1. H2 interstitial in melt-quenched amorphous InGaZnO4 (quench rate: 270 K/ps): HSE06 (relaxed in HSE06) (remark: a learned potential made the glass; not checked against measurements) std. dev. among sites neighboring voids of the lowest single-hop Ea for H2 migration (charge 0) 0.49 eV, standard deviation across sites next to voids of the minimum single-hop activation energy for H2 → M–H + OH (q = 0) 0.15 eV
2. interstitial H2 molecule in amorphous In-Ga-Zn oxide (In:Ga:Zn = 10:1:1): r2SCAN meta-GGA (remark: a learned potential made the glass; not checked against measurements) standard deviation across sites next to voids of the minimum single-hop activation energy for H2 → M–H + OH (q = 0) 0.14 eV, std. dev. among sites neighboring voids of the lowest single-hop Ea for H2 migration (charge 0) 0.25 eV
3. molecular H2 interstitial defect in a-In2O3: HISS (remark: a learned potential made the glass; not checked against measurements) std. dev. among sites neighboring voids of the lowest single-hop Ea for H2 migration (charge 0) 0.41 eV, standard deviation across sites next to voids of the minimum single-hop activation energy for H2 → M–H + OH (q = 0) 0.08 eV
4. an interstitial H2 molecule in amorphous In-Ga-Zn oxide (In:Ga:Zn = 1:3:2): HSE06 (relaxed in HSE06) (remark: a learned potential made the glass; not checked against measurements) standard deviation across sites next to voids of the minimum single-hop activation energy for H2 → M–H + OH (q = 0) 0.16 eV, std. dev. among sites neighboring voids of the lowest single-hop Ea for H2 migration (charge 0) 0.28 eV
5. molecule of H2 occupying an interstice in an amorphous oxide of Ga and Zn in the atomic ratio 1:1: HSE06 (relaxed in HSE06) (remark: a learned potential made the glass; not checked against measurements) standard deviation across sites next to voids of the minimum single-hop activation energy for H2 → M–H + OH (q = 0) 0.36 eV, std. dev. among sites neighboring voids of the lowest single-hop Ea for H2 migration (charge 0) 0.43 eV
6. molecule of H2 occupying an interstice in an amorphous oxide of In and Zn in the atomic ratio 1:5: DD-PBE0 (remark: a learned potential made the glass; not checked against measurements) standard deviation across sites next to voids of the minimum single-hop activation energy for H2 → M–H + OH (q = 0) 0.22 eV, std. dev. among sites neighboring voids of the lowest single-hop Ea for H2 migration (charge 0) 0.15 eV
7. molecule of H2 occupying an interstice in an amorphous oxide of Ga and Zn in the atomic ratio 2:1: HSE06 hybrid DFT (remark: a learned potential made the glass; not checked against measurements) std. dev. among sites neighboring voids of the lowest single-hop Ea for H2 migration (charge 0) 0.46 eV, standard deviation across sites next to voids of the minimum single-hop activation energy for H2 → M–H + OH (q = 0) 0.22 eV
8. an interstitial H2 molecule in amorphous In-Ga-Zn oxide (In:Ga:Zn = 1:2:1): DD-PBE0 (remark: a learned potential made the glass; not checked against measurements) standard deviation across sites next to voids of the minimum single-hop activation energy for H2 → M–H + OH (q = 0) 0.23 eV, std. dev. among sites neighboring voids of the lowest single-hop Ea for H2 migration (charge 0) 0.45 eV
9. an interstitial H2 molecule in amorphous In-Ga-Zn oxide (In:Ga:Zn = 2:1:2): HISS (remark: a learned potential made the glass; not checked against measurements) standard deviation across sites next to voids of the minimum single-hop activation energy for H2 → M–H + OH (q = 0) 0.07 eV, std. dev. among sites neighboring voids of the lowest single-hop Ea for H2 migration (charge 0) 0.31 eV
10. interstitial H2 molecule in amorphous In-Ga-Zn oxide (In:Ga:Zn = 1:3:6): DD-PBE0 (remark: a learned potential made the glass; not checked against measurements) standard deviation across sites next to voids of the minimum single-hop activation energy for H2 → M–H + OH (q = 0) 0.30 eV, std. dev. among sites neighboring voids of the lowest single-hop Ea for H2 migration (charge 0) 0.38 eV
11. an interstitial H2 molecule in amorphous In-Ga oxide (In:Ga = 1:2): DD-PBE0 (remark: a learned potential made the glass; not checked against measurements) standard deviation across sites next to voids of the minimum single-hop activation energy for H2 → M–H + OH (q = 0) 0.19 eV, std. dev. among sites neighboring voids of the lowest single-hop Ea for H2 migration (charge 0) 0.55 eV
12. interstitial H2 molecule in amorphous In-Ga-Zn oxide (In:Ga:Zn = 4:1:1): r2SCAN meta-GGA (remark: a learned potential made the glass; not checked against measurements) standard deviation across sites next to voids of the minimum single-hop activation energy for H2 → M–H + OH (q = 0) 0.20 eV, std. dev. among sites neighboring voids of the lowest single-hop Ea for H2 migration (charge 0) 0.61 eV